Simulation summary

- the gas-phase dissociation ReOBr → ReBr + O: PBE0-D3(BJ)//ωB97X-D3(BJ) (remark: not checked against measurements; includes a large, rough spin-orbit shift; a ground state's spin is unsure) 0 K bond dissociation energy 6.55 eV
- gas-phase dissociation Ti(NCO)(OMe)3 → Ti(NCO)(OMe)2 + OCH3: B2GP-PLYP-D3(BJ)//ωB97X-D3(BJ) (remark: not checked against measurements) 0 K bond dissociation energy 4.19 eV
- removal of one hydrogen atom from an isolated TiH₂Cl molecule to leave TiHCl: ωB97M-V//ωB97X-D3(BJ) (remark: not checked against measurements) 0 K bond dissociation energy 2.49 eV
- the gas-phase dissociation MoO(Me-amd) → MoO + Me-amd, Me-amd: N,N'-dimethylacetamidinato: CCSD(T)//ωB97X-D3(BJ) (remark: not checked against measurements; some of this molecule's thresholds have a large triples correction) 0 K bond dissociation energy 4.70 eV